Iron replacing tantalum in L12 Co₃Ta (Pm-3m) (on 1 of 8 sublattice sites) was studied in GGA-PBEsol, where its substitution energy equals 2.03 eV.

Within r²SCAN+SOC, tantalum replacing niobium (site 2 of 2) in Nb₃Ti₅CN₇ (Cm) (on 1 of 6 sublattice sites) (remark: doubtful: it includes the strain energy of another functional's geometry) is found to have a substitution energy of 0.03 eV.